[ωB97M-V/SMD//B3LYP-D4] oxidation of the Si–Ge bond in the SiGe cluster model SiH3-GeH3 by ClO⁻ in water, concerted oxidation with 3 additional explicit waters, etchant concentration 1 mol L⁻¹ (remark: this method missed its lab check; only the oxidant's O transfer was searched, and its Cl transfer may be much faster; ωB97M-V's barriers for Ge and SiGe are far above those from measured etch rates): gas-phase electronic contribution to the activation free energy at 25 °C = -48.8 kJ mol⁻¹, continuum solvation correction ΔΔG_solv to the free-energy barrier at 25 °C = 47.3 kJ mol⁻¹, vibrational zero-point term in the activation Gibbs energy at T = 25 °C = 9.5 kJ mol⁻¹, thermal enthalpy contribution to ΔG‡ at 25 °C = -2.1 kJ mol⁻¹, entropic component of the activation free energy (−TΔS, 25 °C) = 56.1 kJ mol⁻¹
[HSE06] zirconium silicate (I4_1/amd), Y(Zr), total spin moment of 2 μB in the +1 charge state and 1 μB in the 0 charge state (remark: from an extrapolated curve; such values missed their lab check): E(q = +1, R_eq of q = 0) − E(q = +1, R_eq of q = +1) = 0.82 eV, Huang-Rhys parameter for charge state +1, from the relaxed geometry of charge state 0 = 19
[harmonic transition-state theory on RPBE//rev-vdW-DF2] the reaction Al(CH3)3* → Al(CH3)2* + CH3* on Ru(0001) precovered with 11.8 F per nm², 1.02 nm² cell (remark: it may split as it lands; no saddle, as the path falls straight to the products; may be too fast, as any rise to the separated fragments isn't counted; the reactant is unbound in this method, so this means little): log10 of the forward rate constant in s⁻¹ at 200 °C = 13.0, log10 of the forward rate constant in s⁻¹ at 300 °C = 13.1, log10 of the forward rate constant in s⁻¹ at 400 °C = 13.1
[r²SCAN] titanium nitride (Fm-3m), periodically ordered alloy containing 1 F_N per 8 N lattice sites, neutral Ti8N7F cell of symmetry Fm-3m (remark: good to about 1 Å³): volume difference from the pure host crystal per fluorine atom = 4.2 Å^3
[rev-vdW-DF2//r2SCAN+rVV10] initially bare InP(110), after adsorbing 8.2 HBr per nm², removal of one surface atom as PBr3(g), 1.47 nm² cell (remark: not checked against measurements; a rebuilt layer, which a real surface needn't reach; an upper bound): lowest removal energy found among the sites, with any ligands supplied by the surface = 4.58 eV
[r²SCAN] InGaZnO4:Sn (R3m) at a doping concentration of 4.9×10²⁰ cm⁻³ (4% of Zn replaced), fixed cell of the undoped crystal (r2SCAN), separate Ga and Zn layers, periodic neutral dopants, 3m site (remark: not checked against measurements): average first-shell distance around tin = 2.013 Å, smallest interatomic separation between Sn and its nearest neighbors (NN) = 2.012 Å, longest first-neighbour distance around the tin atom = 2.014 Å, off-centre displacement of tin = 0.06 Å, mean undoped-host bond length at the substitution site = 1.987 Å
[RPBE//rev-vdW-DF2] splitting of surface-bound CH3OH into surface-bound CH3O and H on the molybdenum (110) surface already carrying 2.3 ethylcyclopentadienyl ligands per square nanometer, lateral cell area: 1.75 nm² (remark: the reactant is unbound in this method, so this means little): transition-state energy relative to the adsorbed reactant = 0.79 eV
[r2SCAN+rVV10] initially bare tetragonal SrTiO3(001), TiO2-ended, after replacing 2.5 O per nm² by 2 Cl each, 1.21 nm² cell: back bonds broken per computational cell = 0
[LC-ωPBE-D3(BJ)/SMD//B3LYP-D4] the aqueous cleavage of the Si-N bond of Si(NH2)2(OH)-NHSiH3 (a cluster model of silicon nitride) by water, no further explicit waters, etchant at 1 mol/L, associative path (remark: this method missed its lab check): free energy of the pre-reaction complex with respect to the isolated reactants at 25 °C = 6.3 kJ mol⁻¹, Gibbs free energy of the first transition state (Si-O bond formation and H transfer) relative to the separated reactants at 25 °C = 94.0 kJ mol⁻¹, ΔG(INT) vs. separated reactants (adduct, 25 °C) = -8.4 kJ mol⁻¹, ΔG(TS2, Si–N cleavage + H transfer) vs. separated reactants at 25 °C = 88.8 kJ mol⁻¹, ΔG_PC relative to isolated reactants (T = 25 °C) = -18.9 kJ mol⁻¹
[rev-vdW-DF2] β-Si3N4(0001) (NH2: 6.0 nm⁻², NH: 6.0 nm⁻²), band of the N-H stretch of weakly hydrogen-bonded NH bonded to two Si (one mode per cell) at the reacting site after the step N-H* + N-HfCl3* → (N)2HfCl2* + HCl (earlier: HfCl4 binds at N-H and loses Cl as HCl), A_cell = 1.5 nm² (remark: such values missed their lab check in r2SCAN+rVV10; the product may have lower forms): vibrational frequency in the harmonic approximation = 3327 cm⁻¹
[rev-vdW-DF2] OH* dissociation to H* and O* on the Al-terminated NiAl(100) surface: transition-state O–H bond length for the bond being broken = 1.42 Å, rigid-slab imaginary frequency at the first-order saddle point, given as a positive number = 1405 cm⁻¹, q_Bader(ads) at the TS = -1.81 e, ΔZPE‡ (forward) = -0.19 eV
[LDA] tetragonal (P42/nmc) HfO2 with Mg on 3.12% of the cation sites and Mo on 3.12% of the cation sites, stress-free, one quasi-random Hf30MgMoO64 cell (remark: not checked against measurements; the cell is held, and may deform if free): tr(ε_∞)/3 = 5.26
[r2SCAN+rVV10] (101)-oriented SiO2 in the alpha-cristobalite phase with 4.9 surface Cl atoms per nm², etch step (*O)3SiCl + H2O(g) → (*O)2SiCl(OH) + *OH (H2O breaking the Si-O back bond), 1.63 nm² slab model: energy of the highest occupied state of the initial slab, referenced to vacuum = -8.57 eV, slab LUMO energy vs. vacuum before the reaction step = -1.77 eV, Δμ_⊥ per cell (initial surface → adsorbed products, outward positive) = 0.19 e Å
[r2SCAN+rVV10//rev-vdW-DF2] SiCl4* on NbSi2(10-12) (Si-terminated) with 5.2 I per nm² pre-adsorbed, lateral cell area: 1.53 nm² (remark: the same calculation in rev-vdW-DF2 missed its lab check on clean surfaces): adsorbate binding energy (negative = attractive) = -0.48 eV, E_ads − E_ads(clean surface), positive if weaker = -0.07 eV
[r2SCAN ΔSCF] amorphous In-Zn oxide (In:Zn = 2:1), In atom (neighbours O at 2.14, 2.14, 2.15, 2.20, 2.29 and 2.31 Å; nearest metal Zn at 2.98 Å; 2.65 Å from the defect) at interstitial H (charge +1; as a hydroxyl; nearest metals Zn at 2.4 Å, In at 2.5 Å, In at 2.6 Å, In at 2.7 Å and Zn at 2.8 Å) (remark: not checked against measurements; a learned potential made the glass; without the cell's charged background, about 0.2 eV higher per unit of positive charge): ΔE_B(In 3d) with respect to the pristine-film In average = 0.10 eV
[DD-r2SCAN] 4H-silicon carbide, C(Si)-C(Si) pair, charge-state-specific ground-state geometry (remark: the pair may not be bound; not checked against measurements): minimum principal component of the elastic dipole tensor for q = 0 (positive = expansive) = -29.5 eV, middle principal value of the elastic dipole tensor P_ij at q = 0 (positive = expands the crystal) = -28.1 eV, largest principal value of the elastic dipole tensor in charge state 0 (positive for lattice expansion) = -27.2 eV
[ωB97M-V/C-PCM//B3LYP-D4 with no outer waters] the aqueous equilibrium [Mo(OH)4(H2O)2] + C4H6O6 ⇌ [Mo(C4H3O6)(OH)(H2O)2] + 3 H2O, ligand, in any protonation state: L-tartrate (remark: not checked against measurements, and ωB97M-V/SMD's mean absolute error on binding constants is 9.3 log units): log K at 25 °C = 10.5
[r²SCAN] Si_2O≡Si• dangling bond with added NH2, near the HfO2/Si(001) interface, in the silicon layer, 0.6 Å away from interface 2 with HfO2, bottom (001) face (remark: one site in one model; the site was built around H, so may be tight; a lower structure may be missing; the passivant also bonds to other atoms; its depth differs with its charge; not checked against measurements): dissociation energy into the defect plus a free NH2 radical (positive if bound), charge 0 conserved = 4.27 eV, ΔE_b (positive if bound) relative to a free NH2 radical for E_F = E_VBM(Si) = 4.27 eV, E_b relative to an isolated NH2 radical (positive if bound), E_F at midgap of Si = 4.27 eV, E_b relative to an isolated NH2 radical (positive if bound), E_F at the conduction-band minimum of Si = 4.26 eV
[PBEsol on r2SCAN geometries] tantalum carbide (Fm-3m), solute In atoms, chemical potentials bounded by the elemental phases or spontaneous vacancy formation, competing compounds not considered (remark: the same calculation in r2SCAN missed its lab check): equilibrium activation energy Q for diffusion via C vacancies in the Ta-rich limit, measured from its lowest-energy site = 6.32 eV, equilibrium activation energy for diffusion by the C vacancy mechanism, relative to its most stable site (C-rich limit) = 7.61 eV
[binary-encounter-Bethe (BEB) theory on Hartree-Fock orbitals with an ωB97M-V threshold] gaseous AsMe2(OiPr), name: isopropoxydimethylarsine (remark: not checked against measurements): total electron-impact ionization cross section Q_ion(70 eV) = 18.8 Å², total electron-impact ionization cross section Q_ion(100 eV) = 18.3 Å², total electron-impact ionization cross section Q_ion(200 eV) = 14.5 Å², total electron-impact ionization cross section Q_ion(500 eV) = 8.50 Å², total electron-impact ionization cross section Q_ion(1000 eV) = 5.14 Å²
[B2GP-PLYP-D3(BJ)//ωB97X-D3(BJ)] gas-phase dissociative ionization e⁻ + HfCl3(hmds) → HfCl2(hmds) + Cl⁺ + 2 e⁻, hmds: bis(trimethylsilyl)amido (remark: not checked against measurements): minimum energy thermochemically required for the reaction at 0 K = 18.20 eV
[PBE0-D3(BJ) on r2SCAN+rVV10 geometries] Si2N2O glass, reaction Si-N + H2S → Si-SH + H-N of one molecule with one Si-N bond, bond length 1.87 Å, site chosen for a low transition state and low product, attacked atom Si (1 O, 3 N), leaving atom N (3 Si, at 89° and 153° to the bond) (remark: a learned potential made the glass): calculated gamma-point energy gap of the simulation cell before exposure to the molecule = 4.96 eV, calculated zone-center band gap of the supercell with the intact molecule next to the reaction site = 4.91 eV, calculated HOMO–LUMO gap of the product cell at Γ = 5.10 eV
[r²SCAN] amorphous In2O3, In atom (neighbours O at 2.13, 2.16, 2.16, 2.21 and 2.22 Å; H at 1.89 Å; nearest metal In at 3.01 Å; 1.89 Å from the defect) at two interstitial H from a split H2 (charge 0; as one H on metal and a hydroxyl; the metals nearest to either H are In at 1.9 Å, In at 2.1 Å, In at 2.6 Å, In at 2.6 Å and In at 3.1 Å) (remark: such values missed their lab check, which had only other elements; a learned potential made the glass; includes a lasting rearrangement of the glass): ¹¹⁵In quadrupolar coupling constant C_Q = -139 MHz, asymmetry parameter η of the electric field gradient tensor = 0.31
[r2SCAN molecular dynamics] GaN(10-10) with one F on each top Ga and one H on each top N, recoil ejection of H from the surface, T = 0 K, cell area A = 0.99 nm², outward recoil ⊥ surface, H bound to 1 surface N, height −0.65 Å relative to the topmost atom (remark: not checked against measurements; from the kinematics of one elastic head-on hit from behind, so not a sputtering threshold): E_min for He ions to deliver the threshold recoil = 8.29 eV, E_min for Ne ions to deliver the threshold recoil = 29.4 eV, E_min for Ar ions to deliver the threshold recoil = 55.5 eV, E_min for Kr ions to deliver the threshold recoil = 113 eV, E_min for Xe ions to deliver the threshold recoil = 176 eV, electron beam energy at the knock-on threshold = 2.44 keV
[HSE06] O vacancy in the interfacial region of orthorhombic Hf0.5Zr0.5O2(100) on amorphous Al2O3, distance from interface 1 into o-Hf0.5Zr0.5O2: 3.3 Å, site bonded to 1 hafnium and 2 zirconium atoms (remark: one site in one model; this method missed its lab check): trap energy above the o-Hf0.5Zr0.5O2 valence band maximum, +2/+1 transition = 3.83 eV, E_C − ε(+2/+1) for orthorhombic Hf0.5Zr0.5O2 = 1.74 eV, E_t − E_v (+2/+1), a-Al2O3 = 3.56 eV, E_c − E(+2/+1), amorphous Al2O3 = 1.88 eV, trap energy above the o-Hf0.5Zr0.5O2 valence band maximum, +1/0 transition = 4.28 eV, E_C − ε(+1/0) for orthorhombic Hf0.5Zr0.5O2 = 1.28 eV
[r²SCAN] niobium nitride (Fm-3m), constant hydrostatic P = −2 GPa, (110)[1-10] shear, other σ_ij relaxed, stress and strain referenced to the state under P alone (remark: in r2SCAN the structure is unstable, or nearly so, even before it's strained): τ_true(γ = 21%) = 23.9 GPa
[PBEsol ΔSCF on r2SCAN geometries] amorphous Al2O3 layer between (001)-oriented TaN electrodes, Al atom (bonded to 6 O at 1.83 to 2.06 Å; 5.4 Å into the amorphous Al2O3 from the electrode's outer plane) in a stack (remark: atoms' shifts narrowly missed their lab check; one small model of the interface; the stack has a lower, rebuilt form; the shift's zero is unsure by a few tenths of an eV; the frozen core made Al's shifts 12% off in test molecules): core-level shift (CLS) of Al 2p from its mean binding energy in amorphous Al2O3 between 3 and 5.5 Å from the metal = 0.45 eV, initial-state term of ΔE_B(Al 2p) relative to the mean E_B at 3–5.5 Å from the metal in the a-Al2O3 = 0.32 eV, Al 2p binding-energy shift due to final-state effects (reference: average line in amorphous Al2O3, 3 to 5.5 Å from the metal) = 0.13 eV
[HSE06] ordered Ga0.25Al0.75P (P-43m), Ru(i), alloy with an ordered atomic arrangement (remark: a lower state may be missing; this method missed its lab check on levels): emission linewidth at 300 K for hole capture by the 0 charge state = 0.28 eV
[transition-state theory with Eckart tunneling on r2SCAN-D4//ωB97X-D3(BJ)] silylation channel of the gas-phase ReCl5 + SiH4 reaction leading to Re(SiH3)Cl4 + HCl (remark: not checked against measurements; strong spin-orbit coupling is left out): log₁₀ of the second-order rate constant (cm³ molecule⁻¹ s⁻¹) in the infinite-pressure limit at 100 °C = -25.1, log₁₀ of the second-order rate constant (cm³ molecule⁻¹ s⁻¹) in the infinite-pressure limit at 200 °C = -22.4, log₁₀ of the second-order rate constant (cm³ molecule⁻¹ s⁻¹) in the infinite-pressure limit at 300 °C = -20.6, log₁₀ of the second-order rate constant (cm³ molecule⁻¹ s⁻¹) in the infinite-pressure limit at 400 °C = -19.3
[r²SCAN] hafnium carbide (Fm-3m), under [111] uniaxial tensile stress (remark: past the first instability in r2SCAN): minimum phonon frequency over q-points commensurate with a small supercell at a tensile strain of 17.5% (excluding acoustic modes at Γ, imaginary given as negative) = -1.00 THz, minimum phonon frequency over q-points commensurate with a small supercell at a tensile strain of 20% (excluding acoustic modes at Γ, imaginary given as negative) = -1.69 THz, minimum phonon frequency over q-points commensurate with a small supercell at a tensile strain of 30% (excluding acoustic modes at Γ, imaginary given as negative) = -2.98 THz
[r2SCAN+rVV10 on r2SCAN geometries] magnesium interstitial in amorphous ZrO2, q = +2 e, averaged over the simulation cells (remark: not checked against measurements; a learned potential made the glass): barrier for 10 Å migration out of its deepest site = 3.20 eV
[BEEF-vdW on rev-vdW-DF2 geometries] bare Ag(111) surface, ordered monolayer of the phosphonic acid C18H39O3P (R-PO(OH)2 → RPO3* + H2, R = octadecyl), packing density 3.47 molecules/nm², 1 per supercell (remark: this kind of calculation missed its lab check; such changes were mostly too negative): overlayer-induced change in work function ΔW = 0.39 eV